Calculated properties

Task: estimate the harmonic transition-state theory on r2SCAN+rVV10//rev-vdW-DF2 result for the reaction AlH(Cp)* → Al(Cp)* + H* on Al/Co-terminated CoAl(110) (remark: the same calculation in rev-vdW-DF2 missed its lab check on barriers; the slab's lower magnetic state isn't used).
Answer: log10 of the forward rate constant in s⁻¹ (200 °C) 12.8, log10 of the forward rate constant in s⁻¹ (300 °C) 12.8, log10 of the forward rate constant in s⁻¹ (400 °C) 12.8 and log10 of the backward rate constant in s⁻¹ (300 °C, per site at unit coverages) 9.1

Q: What does harmonic transition-state theory on optB88-vdW//rev-vdW-DF2 give for the reaction I2* → 2 I* on Ru/Si-terminated CsCl-type RuSi(110) (remark: the same calculation in rev-vdW-DF2 missed its lab check on barriers; no saddle, as the path falls straight to the products; a reactant or product has no intact minimum)?
A: The log10 of the backward rate constant in s⁻¹ (300 °C, per site at unit coverages) is 2.6.

Q: What does DD-RSH-CAM give for a Mn substitutional on Y in yttrium aluminum nitride YAl₃N₄ (Cm, no. 8) (chemically ordered alloy) (remark: less sure for a partly filled d or f shell; this method missed its lab check)?
A: The transition level above valence band (+1/0) is 1.16 eV, the transition level below conduction band (+1/0) is 3.11 eV, the transition level above valence band (0/-1) is 2.13 eV and the transition level below conduction band (0/-1) is 2.14 eV.

Q: What does transition-state theory on rev-vdW-DF2//r2SCAN+rVV10 give for MoCl5 adsorbed on a full inhibitor layer of butylphosphonic acid (bound by BuPO3H2 → PC4H10O3* + ½ H2; 5.9 per nm²), less one molecule per cell, on bare Mo(110) (1.54 nm² cell, gas at 10 Pa) (remark: not checked against measurements; each molecule is taken to wait as the bound ion; the adsorbed precursor is ionized, so this holds only at about one per cell; the reference layer relaxed to a lower form; with estimated vibrations)?
A: The log10 of the equilibrium fractional coverage by the intact molecule, ignoring reactions (400 °C) is -0.3.

Q: What does r2SCAN+rVV10 give for the reaction NMe2* → MeN=CH2* + H* (ligand's decomposition on a metal; following HNMe2 → NMe2* + H) on adsorbate-free Ru(0001) (in-plane supercell area 1.01 nm²)?
A: The Bader charge of the reacting C atom at the transition state is 0.21 e, the Bader charge of the reacting N atom at the transition state is -1.05 e and the Bader charge of the reacting H atom at the transition state is -0.01 e.

Task: estimate the DFT-LDA result for (Mg, Ta)-codoped w-AlN with Mg on 4.17% and Ta on 2.08% of cation sites (cell relaxed to zero stress, single Al45Mg2TaN48 SQS, lowest-energy polarization inversion path found with no imposed uniformity, 48 f.u.) (remark: not checked against measurements).
Answer: switching barrier 89.2 meV per formula unit

Q: What does ωB97X-D3(BJ) give for the reactant complex of the gas-phase ligand exchange TiCpCl3 + AlH3 → TiHCpCl2 + AlH2Cl (multiplicity: singlet)?
A: The entropy at 298 K and 1 bar relative to the separated reactants is -150.4 J/(mol K) and the total Hirshfeld charge on the first reactant's atoms is 0.27 e.

Q: What does r2SCAN molecular dynamics give for one impact of a neutral 4 eV Xe atom on bare Pt(111) (incident at 45° from the normal, on a line that passes 1.37 Å from Pt at the top and 0.74 Å from Pt at the top, slab at 0 K, depths below the host's highest atom, negative above it) (remark: one trajectory, not a mean)?
A: The depth of the projectile (at 1.3 fs) is -4.39 Å, the depth of the projectile (at 27.2 fs) is -3.93 Å, the depth of the projectile (at 53.7 fs) is -3.47 Å, the depth of the projectile (at 80.2 fs) is -3.00 Å, the depth of the projectile (at 107.3 fs) is -2.55 Å and the depth of the projectile (at 136.3 fs) is -2.18 Å.

Q: What does rev-vdW-DF2//r2SCAN+rVV10 give for the reaction Cu* + 2 Cl* + 2 THF(g) → Cu vacancy + CuCl2(THF)2(g) at a top Cu atom (originally bonded to 4 Cl) on (001) CuCl2 surface (1.67 nm² slab cell) (remark: not checked against measurements; a lower magnetic state may exist; its electronic state is in doubt)?
A: The overall reaction energy per atom removed is 1.57 eV.

Q: What does r2SCAN meta-GGA give for an O atom (bonded to 1 In, 1 Ga and 2 Zn; 3.05 Å from the defect) at an O vacancy holding two H (charge +2; as one H on metal and a hydroxyl; the missing O was bonded to 3 In; nearest metals In at 2.0 Å, In at 2.1 Å, In at 2.3 Å, Zn at 3.1 Å and In at 3.2 Å) in InGaZnO4 in the amorphous state (remark: such values missed their lab check; a learned potential made the glass)?
A: The quadrupole coupling C_Q of ¹⁷O is -1.50 MHz and the field-gradient asymmetry η is 0.86.

Task: estimate the LAK on r2SCAN geometries result for an O vacancy holding one H (charge 0; as H on metal; the missing O was bonded to 1 Ga and 3 Zn; nearest metals Zn at 1.5 Å, Ga at 2.1 Å, Zn at 2.6 Å, Zn at 3.1 Å and Ga at 3.2 Å) in amorphous In-Ga-Zn-O (In:Ga:Zn = 1:3:6) (remark: not checked against measurements; a learned potential made the glass; this form is never the stable one in HSE06).
Answer: standard deviation of the whole ESR pattern from In, Ga and H hyperfine splittings 65.0 mT, standard deviation of the whole ESR pattern from In, Ga and H hyperfine splittings (without the nucleus that adds most) 41.6 mT and participation ratio of the spin (as a share of a cell of about 150 atoms) 0.053

Task: estimate the HSE06 hybrid DFT result for a Si dangling bond (backed by three C) with P in place of the Si near the interface of SiO2 on the polar faces of 4H-SiC (0.8 Å into the 4H-SiC from interface 1, the Si face, (0001), of 4H-SiC against SiO2) (remark: one site in one model; this method missed its lab check).
Answer: transition level above valence band of 4H-SiC (+1/0) 0.85 eV

Task: estimate the r2SCAN with semicore states result for an O atom (bonded to 4 In at 2.11 to 2.25 Å) in a-InZnO (In:Zn = 5:1) (quenched sample no. 2, free of defects) (remark: such values missed their lab check; a learned potential made the glass).
Answer: quadrupole coupling C_Q of ¹⁷O 1.47 MHz

Q: What does DFT (PBEsol) give for perovskite CaTiO3 with 5 Sn for Ti in 8 formula units (one quasi-random cell, stress-free, space group P1, pseudocubic axes a ≤ b ≤ c, single domain at 0 K and fixed strain) (remark: the same calculation in r2SCAN+rVV10 missed its lab check; r2SCAN+rVV10 overestimates undoped CaTiO3's permittivity)?
A: The mean static permittivity is 28.0, the static permittivity along a is 35.6, the static permittivity along b is 23.6 and the static permittivity along c is 24.7.

Q: What does rev-vdW-DF2 give for the gas-to-solid reaction forming one NiSi2(s) from Ni(CH2CHCH2)2(g) and 2 SiH4(g), with 3 C2H2(g) and 6 H2(g) as by-products (remark: this method missed its lab check, putting depositions too far uphill)?
A: The electronic reaction energy is 4.76 eV, the reaction free energy with each gas at 1 bar (200 °C) is 0.39 eV, the reaction free energy with each gas at 1 bar (300 °C) is -0.38 eV and the reaction free energy with each gas at 1 bar (400 °C) is -1.16 eV.

Task: estimate the HSE06-D3(BJ)//r2SCAN+rVV10 result for the reaction Sc(PMe3)2* + 3 F* → Sc vacancy + ScF3(PMe3)2(g) at a top Sc atom (originally bonded to 5 F) on fivefold site of ScF3(100) (1.62 nm² slab cell) (remark: not checked against measurements; a state may be metastable; includes a rearrangement of the surface; the vacancy's form may be peculiar to r2SCAN+rVV10).
Answer: desorption energy of the etch product 4.35 eV

Task: estimate the r2SCAN meta-GGA result for an H atom (of a hydroxyl; nearest O at 0.996 and 1.74 Å; its O has Ga at 1.90 Å (which has 4 O), Ga at 1.93 Å (5 O)) at an O vacancy holding two H (charge +2; as one H on metal and a hydroxyl; the missing O was bonded to 2 Ga and 2 Zn; nearest metals Ga at 1.8 Å, Zn at 2.2 Å, Ga at 2.3 Å, Zn at 2.5 Å and Ga at 3.2 Å) in amorphous Ga-Zn oxide (Ga:Zn = 5:1) (remark: such values missed their lab check, which had only other elements; a learned potential made the glass).
Answer: quadrupole coupling C_Q of ²H 0.203 MHz and field-gradient asymmetry η 0.07

Q: What does HSE06 (relaxed in HSE06) give for an interstitial O2 molecule in amorphous In-Ga-Zn oxide (In:Ga:Zn = 10:1:1) (at a site beside a void where it rests at charge 0 as a triplet O2 molecule, with O bonded to no metal, and O bonded to In at 2.43 Å) (remark: a learned potential made the glass; not checked against measurements, and a related check on crystals missed; one site in one model)?
A: The transition level below conduction band (0/-2) is 0.38 eV, the transition level below conduction band (0/-1) is 0.55 eV and the transition level below conduction band (-1/-2) is 0.22 eV.

Q: What does transition-state theory on r2SCAN+rVV10 (no better than guessing on published processes) give for the initial uptake of MoCl5 after the inhibitor C6H6 (100 Pa; a layer with a one-molecule gap in each cell wherever it stays) on clean Mo(110) vs. a-Si3N4 bearing 4.3 NH2/nm² and 4.3 NH/nm² (at 10 Pa precursor) (remark: this method missed its lab check on sticking probabilities; first steps on ideal surfaces, not a film's selectivity; one patch of a glass that a learned potential made; the slab has a lower form; this approach missed its lab check on selectivity; uptake on Mo(110) may be too high; uptake on Si3N4 may be too high)?
A: The log10 of the uptake rate on Mo(110) over that on Si3N4 (250 °C) is 0.0, the log10 of the uptake rate on Mo(110) over that on Si3N4 (400 °C) is 0.1 and the log10 of the uptake rate on Mo(110) over that on Si3N4 (550 °C) is 0.5.

Task: estimate the scalar-relativistic MP2 result for an isolated system of one neutral oxygen atom and one neutral lanthanum atom (lowest-energy electronic solution found, vs. two non-interacting atoms) (remark: not checked against measurements; the basis may hold a barely bound electron too tightly).
Answer: interaction energy (0.35 Å apart) 2293.8 eV

Q: What does r2SCAN meta-GGA give for Al at the coincidence interface of Cu(111) with Mo(110) (substituting on the most open Cu site, one solute atom per 1.11 nm², matched at 10:8 surface cells, rotated by 5.3°, Mo strained by 0.3% and -1.7%) (remark: not checked against measurements; an idealized interface, with no sites tried inside the Mo)?
A: The segregation energy from a substitutional site in bulk Cu (negative if bound) is -0.19 eV.

Task: estimate the r2SCAN+rVV10 result for bis(cyclopentadienyl)cobalt adsorbed on a full inhibitor layer of acetic acid (bound by AcOH → C2H3O2* + ½ H2; 6.7 per nm²), less one molecule per cell, on clean copper (111) surface (in-plane cell area 1.48 nm²) (remark: not checked against measurements).
Answer: molecular adsorption energy (negative if bound) -0.81 eV

Task: estimate the ωB97M-V//ωB97X-D3(BJ) result for the gas-phase dissociative ionization e⁻ + Hf(NH2)(NMe2)3 → Hf(NMe2)3 + NH2⁺ + 2 e⁻ (remark: not checked against measurements).
Answer: thermochemical threshold energy at 0 K 15.79 eV

Task: estimate the r2SCAN meta-GGA result for substitutional Rh (Rh(Ge)) in Ge (experimental lattice constants, q = -1) (remark: such values missed their lab check; one k-point can split like atoms by about 0.3 eV).
Answer: initial-state Ge 2p binding-energy shift from the perfect crystal (one atom 2.3 Å from the defect's centre, the lower in value of 2 sorts there) -0.70 eV, initial-state Ge 2p binding-energy shift from the perfect crystal (mean over 2 atoms 2.3 Å from the defect's centre, the higher in value of 2 sorts there) -0.34 eV, initial-state Ge 2p binding-energy shift from the perfect crystal (one atom 2.4 Å from the defect's centre) -0.94 eV, initial-state Ge 2p binding-energy shift from the perfect crystal (mean over 2 atoms 3.8 Å from the defect's centre, the lower in value of 2 sorts there) -0.28 eV, initial-state Ge 2p binding-energy shift from the perfect crystal (mean over 2 atoms 3.8 Å from the defect's centre, the higher in value of 2 sorts there) -0.18 eV and initial-state Ge 2p binding-energy shift from the perfect crystal (mean over 2 atoms 3.9 Å from the defect's centre) -0.19 eV

Q: What does rev-vdW-DF2 give for CH3CHCH2(a) → CH2CHCH2(a) + H(a) on the Ir(211) facet (remark: not checked against measurements)?
A: The reaction energy (each species adsorbed separately) is -0.81 eV.

Q: What does r2SCAN ΔSCF on HSE06 geometries give for an O atom (bonded to 1 H at 0.96 Å, 1 Al at 1.88 Å and 1 Ga at 1.97 Å; bonded to the added H; 0.4 Å into the amorphous Al2O3 from the interface) at an O vacancy with added 2 H (charge +2; 0.9 Å into the amorphous InGa3Zn2O8 from the interface) in a stack of a-Al2O3/a-InGa3Zn2O8 stack (remark: atoms' shifts narrowly missed their lab check; one small model of the interface; includes a wider rearrangement of the stack; includes this model's interface dipole)?
A: The core-level O 1s binding-energy shift (relative to the mean line inside the amorphous InGa3Zn2O8 without the defect) is 0.93 eV.

Task: estimate the LAK on r2SCAN geometries result for an O atom (bonded to 3 In at 2.06 to 2.12 Å) in amorphous In2O3 (defect-free, quenched sample 3) (remark: such values missed their lab check; a learned potential made the glass).
Answer: quadrupole coupling C_Q of ¹⁷O 3.35 MHz

Q: What does r2SCAN with HSE06 band edges give for Mn at the Ga position (Mn(Ga)) in corundum-type Ga2O3 (under the most favourable growth conditions for the dopant, Δμ_Mn = -2.46 eV and Δμ_Ga = -2.29 eV relative to the elemental phases) (remark: not converged with the cell's size; not checked against measurements)?
A: The formation energy with Fermi level at valence band top (charge +2) is -3.05 eV.

Q: What does r2SCAN+rVV10 give for a free-standing (111) slab of polar orthorhombic (Pca21) ZrO2 with 5 cation layers (polar c axis, 1 O replaced by N on the positive surface and as many H⁺ adsorbed on the negative surface per 46 Å² cell) (remark: not checked against measurements)?
A: The effective coordination number in cation layer 1 (counted from the polarization's positive face) is 5.5, the effective coordination number in cation layer 2 (counted from the polarization's positive face) is 6.7, the effective coordination number in cation layer 3 (counted from the polarization's positive face) is 6.7, the effective coordination number in cation layer 4 (counted from the polarization's positive face) is 6.7 and the effective coordination number in cation layer 5 (counted from the polarization's positive face) is 5.8.

Q: What does RPBE//rev-vdW-DF2 give for Ni(acac)2 adsorbed on Al/Ni-terminated NiAl(110) (acac: acetylacetonate) (remark: the same calculation in rev-vdW-DF2 missed its lab check)?
A: The adsorption energy (negative if bound) is 0.06 eV and the formation energy (against Ni(s), CH4(g), H2O(g) and H2(g)) is 12.92 eV.

Q: What does harmonic transition-state theory on optB88-vdW//rev-vdW-DF2 give for the reaction Ni(tmeda)Cl2* + SiH3* → Ni(tmeda)Cl* + SiH3Cl* on Ni/Si-terminated NiSi(111) (tmeda: tetramethylethylenediamine) (remark: the same calculation in rev-vdW-DF2 missed its lab check on barriers; no saddle, as the path falls straight to the products; further bonds break past the saddle)?
A: The log10 of the forward rate constant in s⁻¹ (200 °C, per site at unit coverages) is 2.1, the log10 of the forward rate constant in s⁻¹ (300 °C, per site at unit coverages) is 3.7, the log10 of the forward rate constant in s⁻¹ (400 °C, per site at unit coverages) is 4.8 and the log10 of the backward rate constant in s⁻¹ (300 °C, per site at unit coverages) is -1.3.

Task: estimate the rev-vdW-DF2 result for a supported Bi_6 cluster on a single layer of WSe2 (without surface reaction) (remark: the same calculation in r2SCAN+rVV10 missed its lab check).
Answer: energy of the heaped or upright form less the flat-lying form -1.91 eV